- Al(111)-supported In5 cluster, lowest form found, unreacted with the surface: DFT-PBEsol (remark: the same calculation in r2SCAN+rVV10 missed its lab check; a larger cell may hold a lower, longer shape) energy to remove one atom from the cluster as an isolated adatom 0.30 eV
- W_6/TiN(100) (clean surface), lowest form found, unreacted with the surface: RPBE (remark: the same calculation in r2SCAN+rVV10 missed its lab check; a larger cell may hold a lower, longer shape; the program warned about an electronic state) energy to remove one atom from the cluster as an isolated adatom 3.02 eV